| Compound | Symmetry | System | Theory | Result |
|---|---|---|---|---|
| Hf2SiAs2Te | P-4m2, no. 115 | - | DFT-r2SCAN | average volume per atom 19.9 A^3/atom |
| BiGa(BO3)2 | C2, no. 5 | - | DFT-HSE06 | average volume per atom 14.6 A^3/atom |
| Zr2CuGeSi3 | Cmcm | - | DFT-r2SCAN | heat of formation -0.58 eV/atom |
| Cs4KLiGa2F12 | R-3m, no. 166 | - | DFT-HSE06 | calculated direct gap Eg^dir 8.85 eV |
| Tl6Te3S | P21/c | (111) surface | DFT-r2SCAN | surface formation energy 0.13 J m⁻² |
| IrAl3 | P63/mmc, no. 194 | (11-20) surface | DFT-r2SCAN | surface formation energy 1.37 J m⁻² |
| ThCu2Si2 | I4/mmm, no. 139 | (104) surface | DFT-r2SCAN | surface formation energy 1.44 J m⁻² |
| NiPd2F9 | P321 | - | DFT-r2SCAN | heat of formation -1.60 eV/atom |
| Ag2Ga2Te3S | C2, no. 5 | V_S (q = 0) defect | r2SCAN+rVV10 | total magnetic moment change ΔM upon vacancy formation 0.00 μB |
| Zn32Ta15AsO72 | P3, no. 143 | - | DFT-r2SCAN | heat of formation -2.25 eV/atom |
| SnGe3O8 | Immm, no. 71 | - | DFT-HSE06 | net spin moment 0.00 Bohr magnetons per atom |
| Zr6FeBi2 | P-62m, no. 189 | - | DFT-r2SCAN | average volume per atom 22.3 A^3/atom |
| La4SnO8 | C2/m | - | r2SCAN+U+rVV10 | calculated direct gap Eg^dir 3.78 eV |
| Pd2Bi | I4/mmm | - | DFT-r2SCAN | average volume per atom 18.6 A^3/atom |
| TbRh3In2 | P-3m1, no. 164 | - | DFT-r2SCAN | mass density 11.04 g/cm3; energy relative to competing phases -2 meV per atom; total DOS at the Fermi energy 0.51 per eV per atom |
| SrBrCl | Pnma, no. 62 | - | DFT-r2SCAN | shear modulus μ 17 GPa; E 45 GPa |